{"compound": "orthorhombic NiAuF", "space_group": "Pmn2_1, #31", "method": "HSE06", "calculated band gap [eV]": 0.0}
{"compound": "cubic PdAg7", "space_group": "Fm-3m, #225", "method": "r2SCAN", "Bader volume averaged over Pd sites [Å³]": 17.7, "Bader volume averaged over Ag sites [Å³]": 16.8}
{"compound": "Sc2ZrIr3", "space_group": "P4/mmm", "method": "r2SCAN", "reflectivity (450 nm) [%]": 39, "reflectivity (550 nm) [%]": 50, "reflectivity (633 nm) [%]": 59, "reflectivity (650 nm) [%]": 61}
{"compound": "orthorhombic Sr2AlSbTe5", "space_group": "Cmc2_1, #36", "method": "r2SCAN+rVV10", "average net Bader charge per Sr atom [e]": 1.49, "average net Bader charge per Al atom [e]": 1.95, "average net Bader charge per Sb atom [e]": 0.69, "average net Bader charge per Te atom [e]": -1.13}
{"compound": "monoclinic LiUF4", "space_group": "C2/c, #15", "method": "r2SCAN+U", "U 6d electron count per atom (filled states)": 0.9, "centre of gravity of the occupied U 6d states with respect to the top of the valence band [eV]": -7.60, "U 5f electron count per atom (filled states)": 3.2, "centre of gravity of the occupied U 5f states with respect to the top of the valence band [eV]": -0.09, "F 2p electron count per atom (filled states)": 5.6, "centre of gravity of the occupied F 2p states with respect to the top of the valence band [eV]": -6.88}
{"compound": "rhombohedral SrHf(BO3)2", "space_group": "R-3, #148", "method": "r2SCAN", "calculated derivative of the smallest direct gap with respect to ln V [eV]": -2.05, "bulk modulus [GPa]": 104}
{"compound": "ameghinite (NaB3O3(OH)4)", "method": "r2SCAN", "formation energy from the elements [eV per atom]": -2.0}
{"compound": "orthorhombic La2PtAg3", "space_group": "Pmm2, #25", "method": "r2SCAN", "La 5d electron count per atom (filled states)": 2.2, "centroid of the occupied La 5d PDOS (EF = 0) [eV]": -2.40, "La 4f electron count per atom (filled states)": 0.2, "centroid of the occupied La 4f PDOS (EF = 0) [eV]": -2.17, "Pt 5d electron count per atom (filled states)": 9.0, "centroid of the occupied Pt 5d PDOS (EF = 0) [eV]": -3.01}